Within non-spin-polarized r2SCAN+rVV10//rev-vdW-DF2, the reaction Ni(tmeda)* → Ni(CH3N(CH2)CH2CH2N(CH3)CH3)* + H* on Ni2Al3(10-11) (tmeda: tetramethylethylenediamine) (remark: the same calculation in rev-vdW-DF2 missed its lab check; these minima needn't be the lowest) is found to have a forward activation energy from the local minimum immediately preceding the transition state of 1.473 eV and a reverse barrier height measured from the first local minimum past the saddle point of 1.603 eV.

the reaction Al(CH3CH(CH2)CH3)* → Al* + CH3CH(CH2)CH3* on η2-CuAl(001) was studied in non-spin-polarized r2SCAN+rVV10//rev-vdW-DF2 (remark: the same calculation in rev-vdW-DF2 missed its lab check; these minima needn't be the lowest), where its forward activation energy from the local minimum immediately preceding the transition state equals 0.192 eV and its reverse barrier height measured from the first local minimum past the saddle point equals -0.033 eV.